{"formula": "gaseous Si(NMe2)⁻", "case": "triplet, anion of: (dimethylamido)silicon", "xc": "r2SCAN-D4//ωB97X-D3(BJ)", "remark": "the singlet is spin-contaminated, so the true gap may differ much; a ground state's spin is unsure", "singlet–triplet electronic energy gap (ES − ET) [eV]": 0.10}
{"formula": "HCO* → CH* + O* step on the Si-terminated PtSi(011) slab (axes b < a < c)", "xc": "harmonic transition-state theory on RPBE//rev-vdW-DF2", "remark": "the surface itself rearranges", "log₁₀(k_−1/s⁻¹), reverse step, per site with θ = 1 for each reacting adsorbate, T = 300 °C": 4.3}
{"formula": "the gas-phase dissociative electron attachment e⁻ + SnCl3(NEtMe) → SnCl2(NEtMe)⁻ + Cl", "xc": "PBE0-D3(BJ)//ωB97X-D3(BJ)", "remark": "not checked against measurements", "thermochemical threshold at 0 K [eV]": 0.26}
{"formula": "clean surface of InGaZnO4 in the amorphous phase", "case": "C atom (in C2H8NSi; bonded to 3 H and N; C-N 1.50 Å) of reacted SiH3(NMe2) (split into C2H8NSi (on O and Zn) and H (on Ga)), θ = 0.86 nm⁻²", "xc": "PBEsol ΔSCF on r2SCAN+rVV10 geometries", "remark": "not checked against measurements; one small patch, and a learned potential made the glass; other products may be lower", "core-level C 1s binding-energy shift (relative to C bonded to 3 H and N in gaseous SiH3(NMe2)) [eV]": 0.20}
{"formula": "Hf1 O4 Zr1", "sg": "Pc", "case": "Al–H defect pair (Al_Zr–H_i), ferroelectric orthorhombic phase with alternating (001) planes of Hf and Zr, q = -2", "xc": "DFT (r2SCAN)", "atoms-in-molecules (AIM) charge of one oxygen atom 1.4 Å from the defect's center [e]": -1.41, "atoms-in-molecules (AIM) charge of one oxygen atom 1.7 Å from the defect's center [e]": -1.43, "atoms-in-molecules (AIM) charge of one oxygen atom 2.3 Å from the defect's center [e]": -1.28, "atoms-in-molecules (AIM) charge of one oxygen atom 2.4 Å from the defect's center [e]": -1.29, "atoms-in-molecules (AIM) charge of one zirconium atom 2.5 Å from the defect's center [e]": 2.62, "atoms-in-molecules (AIM) charge of one hafnium atom 2.6 Å from the defect's center [e]": 2.58}
{"formula": "amorphous AlN", "case": "reaction Al-N + NH3 → Al-NH2 + H-N of one molecule with one Al-N bond, at one 1.84 Å bond picked as typical, with the attacked Al bonded to 4 N, and the leaving N to 4 Al at angles of 85°, 126° and 129° to the bond", "xc": "PBE0-D3(BJ) on r2SCAN+rVV10 geometries", "remark": "the same calculation in r2SCAN+rVV10 missed its lab check on reaction energies; a learned potential made the glass; other bonds change too; the search is unsure in glasses with a metal; the attacked bond doesn't fully break; includes a lasting rearrangement of the glass", "reaction energy relative to the gas-phase molecule and the pristine glass (negative = exothermic) [eV]": 1.57}
{"formula": "hydrogen-terminated Si(001)-2×1 surface", "case": "reaction H* + H* → H2(g) (recombinative desorption; both atoms leave one Si atom) with both atoms from the first of two neighbouring top atoms that aren't dimerised (SiH-H and SiH-H), 2.36 nm² supercell", "xc": "ωB97M-V//r2SCAN+rVV10 with a CCSD(T) cluster correction", "remark": "not checked against measurements; includes a rearrangement after desorption", "energy of desorption of the gaseous product [eV]": -0.21}
{"formula": "gaseous MnCl", "case": "name: manganese monochloride", "xc": "CCSD(T)//ωB97X-D3(BJ)", "remark": "not checked against measurements", "vertical ionization energy [eV]": 8.03, "ionization energy (adiabatic) [eV]": 7.89, "VEA [eV]": 1.35, "adiabatic electron affinity EA_ad [eV]": 1.41, "anion VDE [eV]": 1.52}
{"formula": "monoclinic HfO2", "sg": "P21/c", "case": "Pd on Hf's site, net spin 1 μB at charge -1 and 0 μB at charge -2, in a metastable form at charge -2", "xc": "HISS", "remark": "a lower electronic state was found", "mass-weighted atomic displacement between the relaxed -1 and -2 charge states [amu^½ Å]": 2.44, "peak atomic displacement for the -1/-2 charge-state pair [Å]": 0.25}
{"formula": "gas-phase reaction AlH2(OiPr) → AlH2(OH) + propene", "xc": "transition-state theory on CCSD(T)//PBE0-D3(BJ)", "remark": "not checked against measurements", "common logarithm of the unimolecular rate coefficient in the high-pressure limit (s⁻¹), 200 °C": -15.7, "common logarithm of the unimolecular rate coefficient in the high-pressure limit (s⁻¹), 300 °C": -10.5, "common logarithm of the unimolecular rate coefficient in the high-pressure limit (s⁻¹), 400 °C": -6.8}
{"formula": "Sb2 cluster on freestanding monolayer MoS2 with one in 16 top S atoms missing", "case": "without surface reaction", "xc": "HSE06+D3(BJ)//r2SCAN+rVV10", "remark": "the same calculation in r2SCAN+rVV10 missed its lab check; the flat form isn't level", "energy of the heaped or upright form less the flat-lying form [eV]": -0.10}
{"formula": "o-ZrO2 (Pca2₁, polar)", "case": "(001) epitaxial film, in-plane biaxial strain +2%", "xc": "r2SCAN+rVV10", "volume per cation site [Å³]": 34.86, "mean polar displacement of the anions from their fluorite sites [Å]": 0.263, "σin-plane, mean (+ tensile, − compressive) [GPa]": 8.1}